First-principles data

formula; case; method; remark; result
Ru (0001), bare; "reaction [C4H6O]H* + RuO4 → [C4H6O]ORuO2(OH)* at a full inhibitor layer of butanal (bound by butanal → C4H7O* + ½ H2; 3.8 per nm²), 1.57 nm² supercell"; rev-vdW-DF2//r²SCAN+rVV10; not checked against measurements; E(adsorbed products) − E(separated reactants) -1.94 eV
decomposition of the PF adsorbate to F and P adatoms on molybdenum (110); -; optB88-vdW//rev-vdW-DF2; not checked against measurements; reaction energy at infinite separation of the adsorbed species -1.12 eV